Computed values

SrNb2V2O11 (space group Cm), holes by HSE06 + SOC -> S at carrier concentration 1e+18 cm⁻³ and T = 600 K 753 uV/K, S at carrier concentration 1e+19 cm⁻³ and T = 600 K 555 uV/K, S at carrier concentration 1e+20 cm⁻³ and T = 600 K 358 uV/K, S at carrier concentration 1e+21 cm⁻³ and T = 600 K 178 uV/K
SrZnOSe (space group Cmc21) by r²SCAN -> highest polar longitudinal optical phonon frequency 579 cm-1
AsAuO₄ (space group No. 15), conduction electrons by r²SCAN + SOC -> S at carrier concentration 1e+18 cm⁻³ and T = 300 K -710 uV/K, S at carrier concentration 1e+19 cm⁻³ and T = 300 K -512 uV/K, S at carrier concentration 1e+20 cm⁻³ and T = 300 K -319 uV/K, S at carrier concentration 1e+21 cm⁻³ and T = 300 K -155 uV/K
Co2O3 (space group Pbca), at 300 K by r²SCAN+U -> phonon frequency below which 50% of the heat is carried for a grain size of 100 nm 170 cm-1, phonon frequency below which 90% of the heat is carried for a grain size of 100 nm 304 cm-1
Ag₂BaS₂Se₂Si (space group No. 5), conduction electrons by HSE06 + SOC -> (PF/τ)_max (300 K, abs(S) ≥ 100 μV/K) 2.2 ×10¹⁰ W/(m K² s), (PF/τ)_max (600 K, abs(S) ≥ 100 μV/K) 8.4 ×10¹⁰ W/(m K² s)
YCuP2 (space group P4/nmm) by r²SCAN (remark: In frozen waves, with the same functional and other k-points, the mode nearest to the one at 170i cm⁻¹ lies at 191i, so that frequency is doubtful) -> percentage lattice strain Δa/a at 1% volume dilatation 0.32, % change in c per 1% change in cell volume 0.36
Ba₃MoO₉Zr₂ (space group No. 12) by r²SCAN+U -> mean atomic volume 14.5 A^3/atom
LaCuMg2S4 (space group Cmcm) by r²SCAN + SOC -> thermopower S (undoped, T = 900 K) -402 uV/K
NaOsO3 (space group Pnma), at 600 K by r²SCAN -> phonon thermal conductivity (κ_ph) 4.7 W/(m·K), lattice thermal conductivity without isotope scattering 4.7 W/(m·K), polycrystalline lattice thermal conductivity (100 nm grain size) 4.0 W/(m·K), phonon thermal diffusivity D_ph 1.3 mm²/s, C_V per unit volume 3.57 MJ/(m³ K), heat-capacity-weighted anharmonic linewidth (% of frequency) 4.1
pyrargyrite Ag3SbS3 (space group R3c), holes by r²SCAN + SOC (remark: The undoped crystal's own electrons and holes change the coefficient by 10 μV/K or more up to 10¹⁸ per cm³ at 900 K, and the second set's often at heavier doping and lower temperature too. Those values hang on the gap, and on giving electrons and holes the same relaxation time. r2SCAN usually makes a gap too narrow. HSE06 gives these bands a gap of 1.44 eV) -> S at carrier concentration 1e+18 cm⁻³ and T = 900 K 487 uV/K, S at carrier concentration 1e+19 cm⁻³ and T = 900 K 352 uV/K, S at carrier concentration 1e+20 cm⁻³ and T = 900 K 170 uV/K
O₃₃Ta₁₂W (space group No. 5), conduction electrons by HSE06 + SOC -> S at carrier concentration 1e+18 cm⁻³ and T = 900 K -612 uV/K, S at carrier concentration 1e+19 cm⁻³ and T = 900 K -414 uV/K, S at carrier concentration 1e+20 cm⁻³ and T = 900 K -222 uV/K, S at carrier concentration 1e+21 cm⁻³ and T = 900 K -74 uV/K
GeO₈Sr₆ (space group No. 225) by r²SCAN -> 1D u_rms(Sr) at 0 K 0.040 angstrom, 1D u_rms(Ge) at 0 K 0.036 angstrom, 1D u_rms(O) at 0 K 0.058 angstrom
InLuPt (space group No. 189) by PBEsol + SOC -> λ_e-ph 0.47, Σλ_ν/λ for the three lowest phonon branches (ν = 1–3) 25 %, superconducting transition temperature 0.52 K, anisotropic T_c 0.58 K, McMillan T_c 0.60 K, Allen–Dynes T_c 0.62 K
As₂K₂Pd (space group No. 63), calculated at 300 K by r²SCAN+rVV10 -> phonon frequency below which 50% of the heat is carried for a grain size of 100 nm 33 cm-1, phonon frequency below which 90% of the heat is carried for a grain size of 100 nm 98 cm-1
CdPSb (space group No. 5) by r²SCAN -> refractive index for polarisation parallel to the b-axis 3.592, RI for light linearly polarised in the direction θ = 55° (from z), φ = 0° (from x) 3.838, RI for light linearly polarised in the direction θ = 35° (from z), φ = 180° (from x) 4.404
Mg3HfTi2N6 (space group C2/m) by HSE06 + SOC -> intrinsic σ/τ at 900 K 0.00099 ×10¹⁸ per Ω m s
Sb₃ZnZr₅ (space group No. 193) by r²SCAN -> elastic compliance sum S11 + S12 at 0 K 3.66 1/TPa, 0 K compliance matrix element S13 -0.91 1/TPa, 0 K compliance matrix element S33 4.67 1/TPa
BaCuP (space group No. 194), conduction electrons by HSE06 + SOC -> S at carrier concentration 1e+18 cm⁻³ and T = 900 K 10 uV/K, S at carrier concentration 1e+19 cm⁻³ and T = 900 K -1 uV/K, S at carrier concentration 1e+20 cm⁻³ and T = 900 K -91 uV/K, S at carrier concentration 1e+21 cm⁻³ and T = 900 K -84 uV/K
AlFeO₅Ti (space group No. 36), calculated at 600 K by r²SCAN+U -> phonon thermal conductivity (κ_ph) 5.3 W/(m·K), lattice thermal conductivity without isotope scattering 5.3 W/(m·K), polycrystalline lattice thermal conductivity (100 nm grain size) 3.8 W/(m·K), phonon thermal diffusivity D_ph 1.5 mm²/s, C_V per unit volume 3.48 MJ/(m³ K), heat-capacity-weighted anharmonic linewidth (% of frequency) 6.0
TiW₃ (space group No. 225) by r²SCAN -> mean on-site interatomic force constant (IFC) for Ti 210 N/m, mean on-site interatomic force constant (IFC) for W 258 N/m
cubic double perovskite barium magnesium tungstate by r²SCAN -> electron Fröhlich coupling constant 3.09, stabilisation energy of the electron polaron 219 meV, polaron mass for electrons 2.5 m_0, hole–LO-phonon Fröhlich coupling α_h 4.17, E_b (hole polaron) 300 meV, h⁺ polaron eff. mass 6.4 m_0
SrWO4 (space group Cmc21) by r²SCAN -> average high-frequency dielectric constant ε_∞ 4.57
Cd₃STe₂ (space group No. 156), calculated at 300 K by r²SCAN+rVV10 -> 3rd-order/2nd-order force ratio in percent for thermal displacements with classical statistics 24, four-phonon scattering as a percentage of all scattering of heat-carrying phonons 33, 100 × κ_C/(κ_P + κ_C) 3
CoLa₂O₆Zn (space group No. 148) by r²SCAN+U -> mean on-site interatomic force constant (IFC) for La 165 N/m, mean on-site interatomic force constant (IFC) for Zn 174 N/m, mean on-site interatomic force constant (IFC) for Co 496 N/m, mean on-site interatomic force constant (IFC) for O 161 N/m